DD-PBE0 gives interstitial H in amorphous Ga-Zn-O with an Ga/Zn atomic ratio of 1/1 (sample #2 (162 atoms), Fermi level at the CBM, relative to ½H2) (remark: a learned potential made the glass; not checked against measurements) a ΔEf(q = -1) at the lowest-energy site, with q = -1 limited to the hydride of -0.77 eV.
HSE06 hybrid DFT gives vacant O site in low-density amorphous InGaZnO4 (mass density 4.75 g/cm³) (sample #7 (168 atoms), Fermi level at the CBM, relative to ½O2) (remark: a learned potential made the glass; not checked against measurements) a formation energy of the energetically most favourable site, charge +2 of 2.80 eV and a formation energy of the energetically most favourable site, charge 0 of 2.45 eV.
DD-PBE0 predicts that oxygen vacancy in 2:1:3 amorphous In-Ga-Zn oxide (In:Ga:Zn cation ratio) (sample #1 (162 atoms), Fermi level at the CBM, relative to ½O2) (remark: a learned potential made the glass; not checked against measurements) has a formation energy of the energetically most favourable site, charge +2 of 1.67 eV and a formation energy of the energetically most favourable site, charge 0 of 2.31 eV.
HSE06 (relaxed in HSE06) predicts that hydrogen interstitial defect in amorphous In-Ga-Zn oxide of metal composition In:Ga:Zn = 5:1:6 (sample #4 (162 atoms), Fermi level at the CBM, relative to ½H2) (remark: a learned potential made the glass; not checked against measurements) has a formation energy of the energetically most favourable site, charge +1 of -0.95 eV, a ΔEf(q = -1) at the lowest-energy site, with q = -1 limited to the hydride of 0.99 eV and an E_form at the most stable site (OH beside 2 trapped e⁻, q = -1) of 0.40 eV.
r2SCAN meta-GGA gives V_O in amorphous In-Ga-O (In:Ga = 3:1 at. ratio) (sample #5 (180 atoms), Fermi level at the CBM, relative to ½O2) (remark: a learned potential made the glass; not checked against measurements; the neutral vacancy may ionise in a larger cell) a formation energy of the energetically most favourable site, charge 0 of 2.48 eV.
HISS predicts that hydrogen interstitial defect in amorphous In-Ga-Zn oxide of metal composition In:Ga:Zn = 3:1:1 (sample #4 (168 atoms), Fermi level at the CBM, relative to ½H2) (remark: a learned potential made the glass; not checked against measurements) has a formation energy of the energetically most favourable site, charge +1 of -0.62 eV and a ΔEf(q = -1) at the lowest-energy site, with q = -1 limited to the hydride of 0.61 eV.
HSE06 (relaxed in HSE06) gives hydrogen interstitial defect in amorphous In-Ga-Zn oxide of metal composition In:Ga:Zn = 1:3:2 (sample #4 (168 atoms), Fermi level at the CBM, relative to ½H2) (remark: a learned potential made the glass; not checked against measurements) a formation energy of the energetically most favourable site, charge +1 of -0.70 eV, a ΔEf(q = -1) at the lowest-energy site, with q = -1 limited to the hydride of 0.46 eV and an E_form at the most stable site (OH beside 2 trapped e⁻, q = -1) of -0.32 eV.
HSE06 hybrid DFT predicts that interstitial H in amorphous Ga-Zn-O with an Ga/Zn atomic ratio of 1/2 (sample #5 (156 atoms), Fermi level at the CBM, relative to ½H2) (remark: a learned potential made the glass; not checked against measurements; includes a lasting rearrangement of the glass) has an E_form at the most stable site (OH beside 2 trapped e⁻, q = -1) of -0.46 eV.